hybrid DFT (HSE06) gives BaAsF (Cmcm) ((001) plane strained biaxially by +2%) a V/N of 25.1 A^3/atom. DFT (PBEsol) predicts that Al4P3N (Pm-3m) (remark: doubtful: the cell and its end members may not have kept one structure) has a ΔE_mix vs. Fm-3m AlN and Fm-3m AlP of 383.3 meV/atom. PET-OMAD-S (machine-learned potential) gives V3Mo (Immm) a shear modulus (VRH average) of 32.05 GPa, a VRH-averaged elastic modulus E of 90.92 GPa, a Poisson's ratio (Voigt–Reuss–Hill average) of 0.418, a vL (polycrystal) of 5.465 km/s, a transverse wave speed cT in a polycrystalline solid of 2.048 km/s and a Debye temperature ΘD from the average sound velocity of 290.5 K. hybrid DFT (HSE06) predicts that Nb3Al5As (C2) (remark: without LO-TO splitting) has a highest phonon wavenumber at q = 0 (without LO–TO splitting) of 369 cm-1. PET-OMat-S (machine-learned potential) predicts that PbCdSn2Se4 (C2/m) ((010) plane strained biaxially by +1.5%) has a V/N of 27.9 A^3/atom. GFN1-xTB (tight binding) gives Si7C (Pmm2) (uniaxial strain ε = +2.4% along [010]) a V/N of 19.0 A^3/atom. hybrid DFT (HSE06) predicts that Zr2VTiSi4 (Pm) has a density of states within about 0.2 eV of the Fermi energy of 0.333 states/eV per atom. DFT (r2SCAN) gives Li6OTe2 (P-3m1) a V/N of 16.5 A^3/atom.